Calculations on Zr₂TaSe₂S₃Te (Cm) with rev-vdW-DF2 (remark: doubtful: it includes the strain energy of another functional's geometry) yield a Zr₂TaSe₅Te–Zr₂TaS₅Te mixing energy (Cm endmembers as reference) of -4.029 meV per atom.